DFT results

Task: estimate the ωB97M-V/SMD//B3LYP-D4 with no outer waters result for Mn(C2H4O7P2)(H2O)4²⁻ (aq) (octahedral, sextet, ligand bound by 2 phosphoryl O, protonated at alcohol O; ligand, in any protonation state: 1-hydroxyethane-1,1-diphosphonate).
Answer: Wiberg bond order from Mn to the ligand's phosphoryl O 0.21, lowest Wiberg bond order from Mn to water 0.13 and highest Wiberg bond order from Mn to water 0.14